| formula | symmetry | system | theory | remark | result |
|---|---|---|---|---|---|
| gas-phase dissociation ZrCp(NH2)3⁺ → ZrCp(NH2)2 + NH2⁺ | - | - | ωB97M-V//ωB97X-D3(BJ) | not checked against measurements | ΔE<sub>diss</sub>(0 K) 7.31 eV |
| [Co(CH<sub>5</sub>N)(H<sub>2</sub>O)<sub>5</sub>]²⁺ dissolved in water | - | octahedral, quartet, ligand bound by 1 amine N; ligand, in any protonation state: methylamine | ωB97M-V/SMD//B3LYP-D4 with no outer waters | - | Co-N(amine) bond order (Wiberg) 0.23; WBI_min(Co–OH2) 0.14; largest Wiberg index between cobalt and any aqua ligand 0.15 |
| amorphous InGaZnO<sub>4</sub> | - | Ga atom (bonded to 4 O; 3.27 Å from the defect) at an O vacancy holding one H (charge +1; as H on metal; the missing O was bonded to 3 In and 1 Ga; nearest metals Ga at 1.9 Å, In at 2.2 Å, In at 2.4 Å, In at 2.6 Å and Ga at 3.6 Å) | HSE06 on r2SCAN geometries | such values missed their lab check; a learned potential made the glass | quadrupole interaction constant C_Q of the ⁷¹Ga nucleus 13.0 MHz |
| gas-phase dissociative electron attachment e⁻ + AlH2(OtBu) → AlH2⁻ + OtBu | - | - | B2GP-PLYP-D3(BJ)//ωB97X-D3(BJ) | not checked against measurements | thermochemical threshold at 0 K 4.13 eV |
| non-crystalline Ga-Zn oxide of metal composition Ga:Zn = 2:1 | - | O atom (neighbours Ga at 1.83 Å (which has 4 O), Ga at 1.91 Å (4 O), Zn at 1.93 Å (4 O)), non-defective cell, melt-quench realization 2 | r2SCAN | not checked against measurements; a learned potential made the glass | initial-state O 1s core-level shift (CLS) from the mean O binding energy in the defect-free film -0.04 eV |
| rutile tin dioxide | - | point defect Bi<sub>Sn</sub>, charge state +1 | r2SCAN | such values missed their lab check, which had only other elements | initial-state Sn 3d core-level shift (CLS) in binding energy vs. pristine bulk, mean over 2 atoms 3.2 Å from the defect centre 0.43 eV; initial-state Sn 3d core-level shift (CLS) in binding energy vs. pristine bulk, mean over 3 atoms 3.8 Å from the defect centre 0.34 eV |
| cadmium telluride | F-43m, No. 216 | Te-site P at the (111) ISF, charge state -1 | HSE06 on r2SCAN geometries | not checked against measurements | dopant segregation energy at the site closest to the fault plane, taken from the side of the polar fault with the lower dopant energy, negative values meaning segregation is favored 0.025 eV; minimum segregation energy over sites near the planar fault, for the side of the polar fault on which the defect has the lower energy, negative if bound to the fault 0.008 eV |
| pseudomorphic rhodium on silver (111) | - | film thickness 1 ML | r2SCAN+rVV10 | - | vacuum level relative to the Fermi level 5.38 eV; minimum first-layer–substrate Ag distance 2.79 Å; net Bader charge per atom of the first layer -0.07 e; size of the outermost atomic layer's Hirshfeld spin moment, per atom 1.03 μ_B; top-layer d-band center, ε<sub>d</sub> − E<sub>F</sub> -1.33 eV |
| Si substituting for C close to the interface of SiO<sub>2</sub> with the polar 4H-SiC surfaces | - | distance 5.8 Å into the 4H-SiC layer from interface 2, 4H-SiC C-face (000-1) / SiO<sub>2</sub>, site with 4 bonds to Si | TASK | one site in one model; shallow levels aren't counted | equilibrium charge state for E<sub>F</sub> = E<sub>VBM</sub> of 4H-SiC 1 e; equilibrium charge state at E<sub>F</sub> = E<sub>C</sub> in 4H-SiC 0.00 e |
| gas-phase reaction CaEt2 → CaHEt + C2H4 | - | - | r2SCAN-D4//PBE0-D3(BJ) | not checked against measurements; the saddle lies below the separated products | one-step activation enthalpy at 298 K 67.0 kJ mol⁻¹ |
| diamond cubic silicon | Fd-3m, No. 227 | (N<sub>i</sub>–Sb<sub>Si</sub>) defect complex, charge +1, spin 1/2, about Cs symmetry, nucleus: Si with 3 Si at 2.34 to 2.36 Å and 1 Sb at 2.66 Å, 5.89 Å from the atom with the most spin | HSE06 | sensitive to the k-mesh; the isotropic part lacks core polarization | smallest-magnitude principal value of the ²⁹Si hyperfine tensor -64.0 MHz; ²⁹Si hyperfine parameter A<sub>2</sub> (principal values ordered by magnitude) -64.7 MHz; largest-magnitude principal value of the ²⁹Si hyperfine tensor -103 MHz |
| gaseous GeH3Br | - | name: bromogermane | ωB97M-V//ωB97X-D3(BJ) | not checked against measurements | adiabatic IP 10.15 eV; adiabatic electron affinity 0.41 eV; vertical photodetachment energy of the anion 2.24 eV |